Simulation summary

DFT (LDA) predicts that HfNbFe [Imma] (on the lattice of TaNbFe) has a density of states within about 0.2 eV of the Fermi level of 0.823 states/eV per atom.
HISS predicts that NbSb [P2_13] has a density of states within about 0.2 eV of the Fermi level of 0.489 states/eV per atom.
vdW-DF-C09 gives CuSrGe3 [I4mm] a density of states within about 0.2 eV of the Fermi level of 0.249 states/eV per atom.
DFT-PBEsol gives TiHf3N [Pm-3m] a density of states within about 0.2 eV of the Fermi level of 0.953 states/eV per atom, a shear modulus (Hill average) of 94.73 GPa, a Young's modulus (Hill average) of 237.6 GPa, an elastic constant C11 of 278.9 GPa, an elastic constant C12 of 101.8 GPa and an elastic constant C44 of 99.11 GPa.
r2SCAN+rVV10 predicts that AuCo3Ca2 [R-3m] (+2% (10-10) biaxial strain) has a density of states within about 0.2 eV of the Fermi level of 0.587 states/eV per atom, a spin polarisation near the Fermi level of -57.41 % and a largest spin moment on one atom of 1.718 μB.
DFT-r2SCAN gives V2ZrTaN4 [Pmm2] a density of states within about 0.2 eV of the Fermi level of 0.528 states/eV per atom.
LAK gives Ti3Nb3Ir2 [Pmm2] a density of states within about 0.2 eV of the Fermi level of 0.801 states/eV per atom.
DFT-r2SCAN gives InCo2Ti [Fm-3m] (remark: doubtful) a density of states within about 0.2 eV of the Fermi level of 0.497 states/eV per atom, a mean Fermi velocity of 3.485 10⁵ m/s, a spin polarisation near the Fermi level of 15.69 % and a largest spin moment on one atom of 1.006 μB.